{"compound": "InGaZnO4", "space_group": "P2/m", "system": "N on O's site next to W on In's site, Ga and Zn ordered in rows, charge +1, spin 1/2, on the In site with 6 O at a mean 2.19 Å and the O site with 1 Ga and 3 In at a mean 2.15 Å, about Cs symmetry, nucleus: W with 1 N at 1.80 Å and 5 O at 2.02 to 2.33 Å, part of the defect and with the most spin", "method": "r²SCAN on HSE06 geometries", "remark": "transition-metal guests' couplings missed their lab check; sensitive to the k-mesh; rough, as it's sensitive to the k-mesh; the orbital term is left out, and may be large; the isotropic part lacks core polarization; in a test radical the isotropic part was over 25% off the all-electron value", "dipolar hyperfine constant T(¹⁸³W) (A∥ = A_iso + 2T) [MHz]": -27.5}
{"compound": "monoclinic HfO2", "space_group": "P2_1/c", "system": "W_Hf–V_O complex, charge -1, spin 3/2, on the O site with 3 Hf at a mean 2.08 Å, about C1 symmetry, nucleus: W with 5 O at 2.02 to 2.68 Å, part of the defect and with the most spin", "method": "DD-PBE0 on HSE06 geometries", "remark": "transition-metal guests' couplings missed their lab check; the orbital term is left out, and may be large; the isotropic part lacks core polarization", "dipolar hyperfine constant T(¹⁸³W) (A∥ = A_iso + 2T) [MHz]": 2.09}
{"compound": "zinc-blende GaAs", "space_group": "F-43m", "system": "W_i, charge +2, spin 1, about C3v symmetry, nucleus: W with 4 Ga at 2.56 to 2.69 Å and 6 As at 2.78 to 2.85 Å, part of the defect and with the most spin", "method": "PBEsol on HSE06 geometries", "remark": "transition-metal guests' couplings missed their lab check; the orbital term is left out, and may be large; the isotropic part lacks core polarization", "dipolar hyperfine constant T(¹⁸³W) (A∥ = A_iso + 2T) [MHz]": -9.30}
{"compound": "HfZrO4", "space_group": "Pc", "system": "W_Hf, polar orthorhombic phase, Hf and Zr in alternate (001) planes, charge +1, spin 1/2, about C1 symmetry, nucleus: W with 7 O at 1.93 to 2.21 Å, part of the defect and with the most spin", "method": "HSE06", "remark": "transition-metal guests' couplings missed their lab check; the orbital term is left out, and may be large; the isotropic part lacks core polarization; in a test radical the isotropic part was over 25% off the all-electron value", "dipolar hyperfine constant T(¹⁸³W) (A∥ = A_iso + 2T) [MHz]": -33.9}